First-principles data

Crystal, Symmetry, Case, Functional, Remark, Result
Fe8Si, I4/mmm, -, PBEsol+DMFT, -, largest paramagnetic-state d-shell local moment at long times 0.696 μB; largest instantaneous d-shell magnetic moment 1.913 μB; mass enhancement factor 1.846
PtFe3Zr8, C222, -, PBEsol+DMFT, -, largest paramagnetic-state d-shell local moment at long times 0.367 μB; largest instantaneous d-shell magnetic moment 1.795 μB; mass enhancement factor 1.148
Mg3BN3, P63/mmc, "point defect Mn_Mg (3-fold site), 1 in 24", PBEsol+DMFT, -, largest paramagnetic-state d-shell local moment at long times 4.713 μB; largest instantaneous d-shell magnetic moment 4.743 μB
D019 Ti3Sn, P63/mmc, -, PBEsol+DMFT, -, largest paramagnetic-state d-shell local moment at long times 0.265 μB; largest instantaneous d-shell magnetic moment 1.692 μB
IrTiSr (100) surface, P4/nmm, 4.3 Å film, PBEsol+DMFT, -, largest paramagnetic-state d-shell local moment at long times 0.192 μB; largest instantaneous d-shell magnetic moment 1.588 μB; mass enhancement factor 1.133
FeScLa2O6, P-1, "neutral point defect O_i, 30-atom cell", PBEsol+DMFT, not the ground state, largest paramagnetic-state d-shell local moment at long times 4.676 μB; largest instantaneous d-shell magnetic moment 4.706 μB
CoRhMnGe, F-43m, "point defect Ga_Co, 12.5% Ga", PBEsol+DMFT, -, largest paramagnetic-state d-shell local moment at long times 3.671 μB; largest instantaneous d-shell magnetic moment 3.807 μB
Co9Fe, P-6m2, "point defect Ni_Co (site 5 of 5), 11.1% Ni", PBEsol+DMFT, -, largest paramagnetic-state d-shell local moment at long times 1.792 μB; largest instantaneous d-shell magnetic moment 2.389 μB
Cr3Mo3W6C2N10, Cm, -, PBEsol+DMFT, -, largest paramagnetic-state d-shell local moment at long times 0.373 μB; largest instantaneous d-shell magnetic moment 1.935 μB; mass enhancement factor 1.217
VAs4, C2/c, -, PBEsol+DMFT, -, largest paramagnetic-state d-shell local moment at long times 0.883 μB; largest instantaneous d-shell magnetic moment 2.101 μB; mass enhancement factor 1.927
SrLaNi10, Pmmm, "Ag substituting for Ni (site 3 of 5), 1 in 20", PBEsol+DMFT, -, largest paramagnetic-state d-shell local moment at long times 0.282 μB; largest instantaneous d-shell magnetic moment 1.020 μB
CrFCl2, Immm, -, PBEsol+DMFT, -, largest paramagnetic-state d-shell local moment at long times 3.005 μB; largest instantaneous d-shell magnetic moment 3.143 μB
RhAg2I6, R-3, -, PBEsol+DMFT, -, largest paramagnetic-state d-shell local moment at long times 0.000 μB; largest instantaneous d-shell magnetic moment 1.122 μB; mass enhancement factor 1.005
full-Heusler HfNi2Sn, Fm-3m, "(110) surface, 4.4 Å film", PBEsol+DMFT, -, largest paramagnetic-state d-shell local moment at long times 0.057 μB; largest instantaneous d-shell magnetic moment 1.009 μB; mass enhancement factor 1.146
TiIrCo4, F-43m, -, PBEsol+DMFT, -, largest paramagnetic-state d-shell local moment at long times 0.654 μB; largest instantaneous d-shell magnetic moment 1.604 μB
CrPdAs, Pnma, "(001) surface, 15.1 Å film", PBEsol+DMFT, -, largest paramagnetic-state d-shell local moment at long times 3.963 μB; largest instantaneous d-shell magnetic moment 4.113 μB